scandium tungsten oxide Sc3WO6 (space group Ibca) | r2SCAN+U | largest site-resolved magnetic moment 1.47 μ_B | μ_0M_s 0.00 T | lowest energy among non-FM spin configurations, referenced to FM -9.7 meV per magnetic atom
titanium chromium silicide TiCrSi2 (space group Immm) | r2SCAN | largest site-resolved magnetic moment 1.67 μ_B | μ_0M_s 0.00 T | abs((N_↑ − N_↓)/(N_↑ + N_↓)) at EF 0.00 % | lowest energy among non-FM spin configurations, referenced to FM -63 meV per magnetic atom
silver rhodium hafnium oxide Ag2RhHfO5 (space group P1) | r2SCAN (remark: the magnetic order is undecided) | largest site-resolved magnetic moment 0.43 μ_B | μ_0M_s 0.08 T | abs((N_↑ − N_↓)/(N_↑ + N_↓)) at EF 3 % | lowest energy among non-FM spin configurations, referenced to FM 0.0 meV per magnetic atom
scandium boride Sc3B (space group R-3m) | r2SCAN (remark: the magnetic order is undecided) | largest site-resolved magnetic moment 0.43 μ_B | μ_0M_s 0.19 T | abs((N_↑ − N_↓)/(N_↑ + N_↓)) at EF 8 % | lowest energy among non-FM spin configurations, referenced to FM 1 meV per magnetic atom
Sr3V2MoGe3 (space group Pmma) | r2SCAN | largest site-resolved magnetic moment 0.78 μ_B | μ_0M_s 0.00 T | abs((N_↑ − N_↓)/(N_↑ + N_↓)) at EF 0.00 %
intermetallic Y2Sc3Ni3 (space group Cmcm) | r2SCAN (remark: the magnetic order is undecided) | largest site-resolved magnetic moment 0.11 μ_B | μ_0M_s 0.01 T | abs((N_↑ − N_↓)/(N_↑ + N_↓)) at EF 7 %
As2Se3V3 (space group Cm) | r2SCAN+rVV10 | largest site-resolved magnetic moment 1.93 μ_B | μ_0M_s 0.00 T | abs((N_↑ − N_↓)/(N_↑ + N_↓)) at EF 0.00 %
intermetallic MnCo (space group Imma) | r2SCAN | largest site-resolved magnetic moment 3.51 μ_B | μ_0M_s 2.47 T | abs((N_↑ − N_↓)/(N_↑ + N_↓)) at EF 34 % | lowest energy among non-FM spin configurations, referenced to FM 14 meV per magnetic atom